We ran r2SCAN on HgIn2PbI3Cl (space group Cm, No. 8) and found that its energy of formation is -0.7 eV per atom.
We ran PBEsol on AgTlO2 (space group R-3m, No. 166) and found that its density of states within about 0.4 eV of the Fermi level is 0.280 states/eV per atom, its shear modulus (Hill average) is 19.35 GPa, its Young's modulus (Hill average) is 54.62 GPa, its elastic constant C11 is 122.0 GPa, its elastic constant C12 is 69.39 GPa and its elastic constant C13 is 85.52 GPa.
We ran DD-RSH-CAM on Bi at the Sn position (Bi_Sn) in AgGaSnS4 (space group I-4, No. 82) (1 in every 5 substituted) (remark: doubtful) and found that its theoretical widest gap near the Fermi level is 1.206 eV.
We ran optB88-vdW on Ga substituting for Al (site 1 of 5) in Sr2AuAl7 (space group P4mm) (1 in 28) and found that its density of states within about 0.4 eV of the Fermi level is 0.290 states/eV per atom.
When the Mg2Pb2SnS5(11-20) surface (space group R3m, No. 160) (d_slab = 7.9 Å) is calculated with PBEsol (remark: doubtful: the cells may differ in a second way, such as a distortion that only some of them made, so their differences needn't come from the stated change), the electron affinity is 3.4 eV.
We ran r2SCAN on a free-standing 2D crystal of Hf2S2SeTe (space group Pm, No. 6) (1 ML) and found that its ionization potential is 5.2 eV.
We ran vdW-DF3-opt2 on the Sc3ZnAl2(110) surface (space group P4/mmm, No. 123) (d_slab = 9.3 Å) and found that its density of states within about 0.2 eV of the Fermi level is 0.740 states/eV per atom.
We ran vdW-DF2 on the Y3Pd2Sn3(10-10) surface (space group P-62m, No. 189) (d_slab = 13.1 Å) (remark: doubtful: it includes the strain energy of another functional's geometry) and found that its surface energy is 0.9 J/m².
When Si at the N position (Si_N) (6-fold site) in YZn3N3 (space group P6_3/mmc, No. 194) (16.7% Si-doped) is calculated with r2SCAN (remark: doubtful), the net spin moment of the cell is 0.086 μB and the largest spin moment on one atom is 0.027 μB.
When the Hf5In(10-10) surface (space group P-62m, No. 189) (d_slab = 18.8 Å) is calculated with BEEF-vdW, the work function is 3.5 eV.
We ran PBEsol on the HfRhCoGa(110) surface (space group F-43m, No. 216) (d_slab = 4.3 Å) and found that its net moment is 0.0 μB per atom.
When Ba2Mg6Si3 (space group P-62m, No. 189) is calculated with HSE06, the density of states within about 0.4 eV of the Fermi level is 0.304 states/eV per atom.
We ran r2SCAN on MgTi3Co4 (space group R-3m, No. 166) and found that its density of states within about 0.4 eV of the Fermi level is 0.367 states/eV per atom, its spin polarisation near the Fermi level is 72.87 % and its largest spin moment on one atom is 1.080 μB.
We ran PBEsol on Na at the Nb position (Na_Nb) (12-fold site) in Nb3B4 (space group C2/m, No. 12) (1 in every 15 substituted) and found that its substitution energy is 3.4 eV.
We ran PBEsol on the NaICl2(11-20) surface (space group P6_3/mmc, No. 194) (d_slab = 10.9 Å) and found that its electron affinity is 4.3 eV.
When ScPdP (space group P-62m, No. 189) is calculated with r2SCAN, the lattice constant a is 6.602 Å, the lattice constant c is 3.777 Å, the density is 6.372 g/cm³, the mean distance to the nearest neighbour is 2.541 Å and the shortest distance between two atoms is 2.458 Å.